We ran r2SCAN on the (0001) surface of WRe2N in P-6m2 and found that its work function φ is 5.67 eV.
When the (001) surface of CsTa9GaTe4 in P4/mmm is calculated with r2SCAN, the work function φ is 1.11 eV.
We ran r2SCAN on the (10-1) Ti3NiSi3 surface in C2/m (no spin) and found that its work function φ is 3.83 eV.
When the (111) CaCoSi2 surface in P2_1/m (no spin) is calculated with r2SCAN, the work function φ is 3.80 eV.
When the (010) Ni8GeSi7 surface in P-1 (no spin) is calculated with r2SCAN, the work function φ is 4.79 eV.
When the (11-2) Ti2Ir3Ga surface in C2/m is calculated with PBEsol, the work function φ is 4.63 eV.
We ran r2SCAN on the (001) TaNb surface in P4_2/mmc and found that its work function φ is 3.81 eV.
We ran r2SCAN on the (001) SrRu2Ge2 surface in I4/mmm and found that its work function φ is 1.90 eV.
We ran r2SCAN on the (001) surface of SrHfPd2 in P4/mmm and found that its work function φ is 2.12 eV.
We ran r2SCAN on the (001) LaYPd5Si2 surface in P4/mmm and found that its work function φ is 2.49 eV.
When the (102) Ru3Si surface in P4/mmm is calculated with r2SCAN, the work function φ is 5.12 eV.
We ran r2SCAN on the (101) LuCoSi surface in Pnma and found that its work function φ is 3.11 eV.